Calculated properties

formula & space group & case & functional & remark & result \\
\hline
RbTcF8 & P4/nmm, No. 129 & - & r²SCAN & - & vibrational free energy (50 K) 56 meV/atom; vibrational free energy (100 K) 51 meV/atom; vibrational free energy (200 K) 34 meV/atom; vibrational free energy (298 K) 9 meV/atom; vibrational free energy (600 K) -105 meV/atom; vibrational free energy (1000 K) -313 meV/atom \\
GaAl2Sb3 & Cc, No. 9 & electrons as charge carriers & r2SCAN+SOC & The undoped crystal's own electrons and holes change the coefficient by 10 μV/K or more up to 10¹⁸ per cm³ at 900 K, and the second set's often at heavier doping and lower temperature too. Those values hang on the gap, and on giving electrons and holes the same relaxation time. r2SCAN usually makes a gap too narrow. HSE06 gives these bands a gap of 1.35 eV & Seebeck coefficient at 900 K (doping 1e+18 per cm³) -672 μV/K; Seebeck coefficient at 900 K (doping 1e+19 per cm³) -496 μV/K; Seebeck coefficient at 900 K (doping 1e+20 per cm³) -300 μV/K; Seebeck coefficient at 900 K (doping 1e+21 per cm³) -125 μV/K \\
Sr4N2Se & Cmcm, No. 63 & at 300 kelvin & r²SCAN & - & lattice thermal conductivity 1.3 W/(m K); isotopically pure lattice thermal conductivity 1.3 W/(m K); lattice thermal conductivity in 100 nm grains 1.2 W/(m K); lattice thermal diffusivity 0.84 mm²/s; isochoric heat capacity 1.60 MJ/(m³ K); heat capacity weighted anharmonic linewidth percent of frequency 6.2 \\
Ba2Ca2BiAsO & I4mm & - & HSE06+SOC & - & undoped carriers of each sign (300 K) 2.1e+15 per cm³; undoped carriers of each sign (600 K) 3.3e+17 per cm³; undoped carriers of each sign (900 K) 2.4e+18 per cm³ \\
SiPN3 & P2_1, No. 4 & electrons as charge carriers & HSE06+SOC & - & Seebeck coefficient at 900 K (doping 1e+18 per cm³) -740 μV/K; Seebeck coefficient at 900 K (doping 1e+19 per cm³) -542 μV/K; Seebeck coefficient at 900 K (doping 1e+20 per cm³) -346 μV/K; Seebeck coefficient at 900 K (doping 1e+21 per cm³) -171 μV/K \\
BaLa2S4 & I-42d & at 600 K & r2SCAN+rVV10 & - & cubic forces at classical thermal displacements percent of harmonic 21; four phonon percent of heat carrying phonons scattering 8; tunnelling percent of conductivity 23 \\
InAl3As4 & P-43m, No. 215 & - & r²SCAN & - & band edge's slope at 300 K (valence edge at a fixed lattice) 0.19 meV/K; band edge's zero point shift (valence edge at a fixed lattice) 35 meV; band edge's shift at 300 K (valence edge at a fixed lattice) 76 meV \\
NaB3H8 & Pmn21 & - & r²SCAN & - & powder d 0.36 pm/V; largest d with pump and harmonic polarised alike 0.57 pm/V; Miller ratio 0.072 pm/V \\